Computed values

formula, case, theory, remark, result
bare C54-TiSi2(001), "Cl atom (bonded to Mo, and to Ti of the surface; one of 3 alike) of intact adsorbed MoOCl4, coverage 0.64 per nm²", r²SCAN ΔSCF on r²SCAN+rVV10 geometries, "not checked against measurements; the thin slab distorts; the surface is metastable, as it has a lower form; partly dissociated, with a bond stretched by over 18%; at best metastable, as a reacted form is lower", "Cl 2p3/2 binding energy shift relative to Cl bonded to Mo in gas-phase MoOCl₄ (work function of the adsorbate-free surface added) -3.56 eV; Cl 2p3/2 BE shift, initial-state part (adsorbate-free surface WF added, reference: Cl bonded to Mo in gas-phase MoOCl₄) -1.35 eV; Cl 2p3/2 BE shift due to final-state effects, referenced to Cl bound to Mo in MoOCl₄ vapor (WF of the adsorbate-free surface added to the BE) -2.21 eV"
"hydroxylated wurtzite ZnO(10-10), with 3.0 terminal OH, 3.0 bridging OH and 3.0 H2O per nm²", "Cl atom (bonded to Zn of the surface; accepting 2 H bonds from O) of reacted SiMe3Cl (split into C3H10OSi (with OH from the slab, with no bond to the surface) and Cl (on Zn)), coverage 0.75 per nm²", HSE06 ΔSCF on r²SCAN+rVV10 geometries, not checked against measurements; other products may be lower, Cl 2p3/2 binding energy shift relative to Cl bonded to Si in gas-phase trimethylchlorosilane -1.85 eV
"Si0.5Ge0.5(100)-(2×1), with one H on each dimer atom", "Cl atom (bonded to Ta; Cl-Ta 2.34 Å; one of 4 alike) of intact adsorbed TaCl5, coverage 0.82 per nm²", HSE06 ΔSCF on r²SCAN+rVV10 geometries, not checked against measurements; one random arrangement of the alloy, Cl 2p3/2 binding energy shift with respect to the mean Cl bonded to Ta in the free TaCl₅ molecule (5 atoms) -2.35 eV
surface-hydroxylated (0001) α-Al₂O₃ (areal density of bridging OH = 15.3 nm⁻²), "Cl atom (in Cl5Mo; bonded to Mo; accepting an H bond from O; one of 5 alike) of reacted MoCl5 (turned into Cl5HMoO (with OH from the slab, with no bond to the surface)), at a coverage of 0.73/nm²", PBEsol ΔSCF on r²SCAN+rVV10 geometries, not checked against measurements; other products may be lower, Cl 2p3/2 binding energy shift relative to Cl bonded to H in gas-phase HCl -4.82 eV
"hydroxylated monoclinic HfO2(-111), with 2.3 terminal OH and 2.3 bridging OH per nm²", "Cl atom (bonded to W; accepting an H bond from O; one of 2 alike) of intact adsorbed WCl6, coverage 0.76 per nm²", r²SCAN ΔSCF on r²SCAN+rVV10 geometries, "not checked against measurements; at best metastable, as a reacted form is lower; a bond of the surface opens; less sure, as electrons probably drifted into a level that the hole pulls down", Cl 2p3/2 binding energy shift relative to Cl bonded to W in gas-phase WCl₆ -1.55 eV; final-state contribution to the Cl 2p3/2 core-level shift relative to Cl bonded to W in gas-phase WCl₆ -0.96 eV
bare Cu(111) slab, "Cl atom (in BCl2; bonded to B) of the adsorbed product of the step BCl3 → BCl2* + Cl*, at a coverage of 1.14/nm²", RPBE ΔSCF on r²SCAN+rVV10 geometries, not checked against measurements; the product may have lower forms, Cl 2p3/2 binding energy shift relative to Cl bonded to B in gas-phase BCl₃ (work function of the adsorbate-free surface added) -3.15 eV
bare Pt(111), "Cl atom (bonded to 3 Pt of the surface) of the adsorbed product of the step TaCl5 → TaCl4* + Cl*, coverage 0.94 per nm²", RPBE ΔSCF on r²SCAN+rVV10 geometries, not checked against measurements; the program warned about the relaxation's electronic state; the product may have lower forms, "ΔEB(Cl 2p3/2) + Φ(adsorbate-free surface), relative to the average over 5 Cl bonded to Ta in gaseous TaCl₅ -1.84 eV"
am-SiO₂ with a surface OH concentration of 4.1 per nm², "Cl atom (bonded to Ta; Cl-Ta 2.33 Å; one of 4 alike) of intact adsorbed TaCl5, at a coverage of 0.69/nm²", r²SCAN ΔSCF on r²SCAN+rVV10 geometries, "not checked against measurements; one small patch, and a learned potential made the glass; the surface is metastable, as it has a lower form", "Cl 2p3/2 binding energy shift with respect to the mean Cl bonded to Ta in the free TaCl₅ molecule (5 atoms) -1.45 eV; Cl 2p3/2 CLS, initial-state component, relative to Cl bonded to Ta in TaCl₅(g), 5-atom mean -0.80 eV; ΔBE_final(Cl 2p3/2) vs. Cl bonded to Ta in gas-phase TaCl₅, averaged over 5 atoms of this kind -0.65 eV"